Calculated properties

substitutional S on Al sites at the RuAl(110)/TiN(111) interface (N-terminated TiN), A = 1.64 nm² per solute, coincidence lattice of 13:21 surface meshes, azimuthal rotation 11.3°, TiN strained by 1.7% and -1.2%
functional: RPBE
remark: not checked against measurements; an idealized interface, with no sites tried inside the TiN
segregation energy from a substitutional site in bulk RuAl (negative if bound) (most stable site): -0.40 eV

P substituting for Al at the Σ5 (310)[001] symmetric tilt grain boundary in CsCl-type RuAl, substituting for Al 2.6 Å from the boundary plane, one solute atom per 0.84 nm²
functional: r2SCAN
remark: not checked against measurements
segregation energy from a substitutional site in bulk RuAl (negative if bound): 0.35 eV

P-for-Ru substitution at the CSL interface of RuAl(110) and WC-type TaN(0001) (Ta-terminated), solute occupying an Ru site 3.4 Å from the interface plane, one per 1.51 nm², surface cells matched 6:10, rotated by 24.7°, TaN strained 1.6% and -0.5%
functional: r2SCAN
remark: not checked against measurements; an idealized interface, with no sites tried inside the TaN; a lower, rearranged form isn't counted
segregation energy from a substitutional site in bulk RuAl (negative if bound): -0.29 eV